DFT results

Task: estimate the PBEsol+D3 result for Cs₂BaCl₄ (I4/mmm).
Answer: formation energy -2.51 eV/atom

Task: estimate the MS-B86bl result for TaRh2Al3 (P4mm) (remark: doubtful: it includes the strain energy of another functional's geometry).
Answer: formation energy -0.71 eV/atom

Q: What does DD-RSH-CAM give for B₂PSb (R3m)?
A: The calculated smallest direct gap is 1.726 eV.

Task: estimate the HSE06 result for Ti₂V₂Au (I4/mmm).
Answer: formation energy -0.21 eV/atom